Computed values

Crystal & System & Method & Remark & Force on the projectile [eV/Å] & Distance from the projectile to the nearest Hf atom [Å] & Depth of the projectile (below the host's highest atom, negative above it) [Å] & Kinetic energy of the projectile [eV] \\
\hline
hydroxylated monoclinic HfO$_2$(001) with 7.6 bridging OH per nm² & one impact of a neutral 25 eV Ar atom, incident along the normal, aimed at a point 0.1 Å from the highest Hf atom, on a line that passes 1.83 Å from O at the top and 1.78 Å from O 0.3 Å below the top, slab at 0 K, at the moment of the greatest force on the projectile & r2SCAN molecular dynamics & one trajectory, not a mean & 66.1 & 1.60 & -0.33 & 2.20 \\